ordered W0.5Mo0.5O2Br2 in No. 6, sheet, number of layers: 2 by rev-vdW-DF2 → ⟨dNN⟩ 2.056 angstrom, out-of-plane distance between the outermost atoms 13.39 angstrom, mean interlayer d-spacing 8.479 angstrom
VWSi4 in No. 65, (010) surface, slab thickness = 15.6 Å by DFT (PBEsol) → ⟨dNN⟩ 2.533 angstrom, slab thickness between the outermost nuclei 14.10 angstrom, minimum distance between any two atoms 2.486 angstrom
molybdenum phosphide (MoP) in No. 187, (11-20) surface, slab thickness = 9.6 Å by DFT (PBEsol) → ⟨dNN⟩ 2.406 angstrom, slab thickness between the outermost nuclei 8.293 angstrom, minimum distance between any two atoms 2.357 angstrom
indium monotelluride (InTe) in No. 160, sheet, 1 layer thick by PBE+D3(BJ) → ⟨dNN⟩ 2.825 angstrom, out-of-plane distance between the outermost atoms 5.607 angstrom, cell length a 4.311 angstrom
HfCoNiSi2 in No. 119, (100) surface, slab thickness = 5.5 Å by DFT (PBEsol) → ⟨dNN⟩ 2.310 angstrom, slab thickness between the outermost nuclei 4.153 angstrom, minimum distance between any two atoms 2.161 angstrom
NaSnN in No. 186, (11-20) surface, slab thickness = 8.3 Å by DFT (PBEsol) → ⟨dNN⟩ 2.188 angstrom, slab thickness between the outermost nuclei 7.785 angstrom, minimum distance between any two atoms 2.009 angstrom
CoNiGe2 in Pmc21, (010) surface, 6.0 Å film by DFT (PBE) → ⟨dNN⟩ 2.310 angstrom, slab thickness between the outermost nuclei 4.502 angstrom, minimum distance between any two atoms 2.291 angstrom
BiGaO3 in No. 12, (001) surface, slab thickness = 20.7 Å by DFT (PBE) → ⟨dNN⟩ 2.049 angstrom, slab thickness between the outermost nuclei 18.17 angstrom
Pd2Pt4Ge3 in Amm2, (010) surface, 5.8 Å film by DFT (PBE) → ⟨dNN⟩ 2.508 angstrom, slab thickness between the outermost nuclei 4.194 angstrom, minimum distance between any two atoms 2.459 angstrom
NbWTi2O8 in Immm, (001) surface, 3.4 Å film by DFT (r2SCAN) → ⟨dNN⟩ 1.924 angstrom, slab thickness between the outermost nuclei 2.533 angstrom, minimum distance between any two atoms 1.903 angstrom
Mg5Ge in R32, (10-10) surface, 9.4 Å film by DFT (PBE) → ⟨dNN⟩ 2.843 angstrom, slab thickness between the outermost nuclei 8.816 angstrom, minimum distance between any two atoms 2.682 angstrom
zincblende indium nitride, (110) surface, slab thickness = 7.0 Å by DFT (PBEsol) → ⟨dNN⟩ 2.101 angstrom, slab thickness between the outermost nuclei 5.394 angstrom, minimum distance between any two atoms 2.060 angstrom
In2SeS in P-3m1, sheet, 1 layer by PBE+D3(BJ) → ⟨dNN⟩ 2.602 angstrom, out-of-plane distance between the outermost atoms 5.290 angstrom, cell length a 3.955 angstrom
A-type europium(III) oxide in No. 164, (0001) surface, slab thickness = 11.9 Å by DFT (PBE) → ⟨dNN⟩ 2.344 angstrom, slab thickness between the outermost nuclei 10.15 angstrom, minimum distance between any two atoms 2.274 angstrom
Co3NiSi2 in No. 11, (010) surface, slab thickness = 5.5 Å by DFT-LDA → ⟨dNN⟩ 2.276 angstrom, slab thickness between the outermost nuclei 4.007 angstrom, minimum distance between any two atoms 2.223 angstrom
Ca4CTeI2 in No. 12, (010) surface, slab thickness = 8.3 Å by DFT (PBE) → ⟨dNN⟩ 2.662 angstrom, slab thickness between the outermost nuclei 6.913 angstrom, minimum distance between any two atoms 2.207 angstrom
Co2AlSi2 in No. 164, (11-20) surface, slab thickness = 7.8 Å by DFT (PBEsol) → ⟨dNN⟩ 2.276 angstrom, slab thickness between the outermost nuclei 6.121 angstrom, minimum distance between any two atoms 2.249 angstrom
YScInN3 in No. 156, (11-20) surface, slab thickness = 8.4 Å by DFT (PBE) → ⟨dNN⟩ 2.191 angstrom, slab thickness between the outermost nuclei 6.869 angstrom, minimum distance between any two atoms 2.049 angstrom
NaAgO in No. 216, (110) surface, slab thickness = 10.1 Å by DFT (PBE) → ⟨dNN⟩ 2.268 angstrom, slab thickness between the outermost nuclei 8.321 angstrom, minimum distance between any two atoms 2.100 angstrom
K2PbSiTe4 in C2/m, (010) surface, 4.2 Å film by DFT (PBE) → ⟨dNN⟩ 2.874 angstrom, slab thickness between the outermost nuclei 3.452 angstrom, minimum distance between any two atoms 2.541 angstrom
MnP-type PdSi in Pnma, (001) surface, 6.2 Å film by DFT (PBE) → ⟨dNN⟩ 2.434 angstrom, slab thickness between the outermost nuclei 4.985 angstrom, minimum distance between any two atoms 2.429 angstrom
B2 ScAg in No. 221, (110) surface, slab thickness = 7.2 Å by DFT (PBEsol) → ⟨dNN⟩ 2.856 angstrom, slab thickness between the outermost nuclei 4.762 angstrom, minimum distance between any two atoms 2.792 angstrom
orthorhombic germanium monosulfide in No. 62, sheet, 1 layer thick by rev-vdW-DF2 → ⟨dNN⟩ 2.417 angstrom, out-of-plane distance between the outermost atoms 2.600 angstrom, cell length a 3.662 angstrom, lattice constant b 4.352 angstrom
beta-cesium chloride, (110) surface, slab thickness = 17.5 Å by DFT (PBE) → ⟨dNN⟩ 3.459 angstrom, slab thickness between the outermost nuclei 14.80 angstrom, minimum distance between any two atoms 3.407 angstrom